| Formula | Symmetry | Case | Method | Remark | E_sol (no ZPE) [eV] | ZPE-corrected solution energy (ZPE from r2SCAN) [eV] |
|---|---|---|---|---|---|---|
| TaSi2 | P6222 | S trapped at a vacancy of Ta, S next to 5 Si and 1 Ta, including the vacancy's formation, S taken from H2S with release of H2, removed Ta referred to the pure element | r2SCAN+rVV10 on rescaled r2SCAN geometries | not checked against measurements | 4.83 | 4.75 |